Crystal  Space group  Method  Remark  Magnetic moment per atom [Bohr magnetons per atom]
ScGa3O6  Pna21  r²SCAN  -  0.0
Ni2ZrO5  P21/c  r²SCAN+U  the magnetic order is undecided  0.0